First-principles data

Formula; Symmetry; Functional; Result
SrNiF6; P42/mcm, No. 132; r2SCAN; calculated min. direct gap 2.19 eV
K8SrCaW4ReO20(AsO4); R3, No. 146; HSE06; "calculated min. direct gap 4.16 eV; crystallographic density Dx 4.38 g/cm^3; energy above the lowest-energy combination of other phases 39 meV/atom"
Mo2S7; P3; HSE06; "calculated min. direct gap 2.04 eV; calculated band gap in the presence of spin-orbit coupling 1.51 eV"
LuAg3Br6; P2/m, No. 10; r²SCAN+rVV10; calculated min. direct gap 1.54 eV